DFT results

## monoclinic CsLi₁₇Nb₁₈O₃₆ in Pm, no. 6
HSE results
calculated band gap: 0.07 eV

## orthorhombic Y₃Si in Pnma, no. 62
r²SCAN results
elastic shear modulus: 37 GPa
tensile modulus: 91 GPa

## δ′-dititanium nitride, dilute solid solution of copper
r²SCAN results
solution enthalpy ΔH_sol of copper: 2.74 eV
dissolution energy of copper at saturation: 2.86 eV
misfit volume of Cu: -1.4 Å^3
heat of solution at saturation minus that from the element: 0.12 eV

## orthorhombic Mg₆AsPN₂ in Imm2, no. 44, point defect Se_{As}
a hydrogen-like model (on r2SCAN+rVV10's band mass) results
remark: a hydrogen-like estimate
donor ionization energy: 0.01 eV
depth ΔE of the deepest defect level from the closer of E_c and E_v: 0.01 eV

## Ni3Ti-type HfPd₃(0001) surface
r²SCAN results
E_surf: 1.79 J m⁻²

## Hf3Sn5O16 in C2
G₀W₀@r2SCAN, before the exciton results
one-shot GW bandgap before subtracting the exciton binding energy: 5.11 eV

## orthorhombic Bi₃GaO₆ in Cmc2₁, no. 36
r²SCAN results
splitting between the lowest and next conduction bands at the conduction band minimum: 0.22 eV
smallest energy separation to the next band among states near the valence band maximum: 0.00 eV
m_h* along the lightest direction: 2.32 m_0
largest principal effective mass of holes: 4.26 m_0
absolute VBM offset between spin channels: 0.00 eV
splitting between the top two valence bands at the VBM: 0.06 eV

## orthorhombic TmPt₄ in Imma, no. 74
r²SCAN results
elastic shear modulus: 59 GPa
tensile modulus: 160 GPa

## La3Ga14Pb2 in I4/mmm, (001) surface
the study of adsorption in HSE06 (starting from r2SCAN's structures) results
E_ads(O) from HSE06: 0.89 eV

## rhombohedral ZnBe₃Te₄ in R3m, no. 160
r2SCAN+rVV10 results
net magnetic moment μ: 0.00 μ_B/atom

## orthorhombic Rb₂Zn₃S₄ in Ibam, no. 72
r²SCAN results
clamped-ion permittivity ε_∞ computed with the r2SCAN functional: 4.26

## Ag2Hg4Cd2In2TeS9 in C2
a fit to the RPA's screening (on r2SCAN's bands) results
screening parameter μ: 1.19 Å⁻¹

## monoclinic HfTaSe₄(0 0 1) surface in P2₁/m, no. 11
r2SCAN+rVV10 results
E_vac − E_F: 5.19 eV

## orthorhombic NaSr₅GeSe₅ in Amm2, no. 38
r²SCAN results
net magnetic moment μ: 0.00 μ_B/atom

## monoclinic Ti₃Ta₃C₅ in Cm, no. 8
r²SCAN results
elastic shear modulus: 167 GPa
tensile modulus: 407 GPa

## tetragonal Na₂CuSbSe₄ in I-42m, no. 121
r2SCAN+rVV10 results
mass density: 4.11 g/cm^3
decomposition energy ΔE_d (compound minus competing phases): 123 meV/atom
cohesive energy: 3.05 eV per atom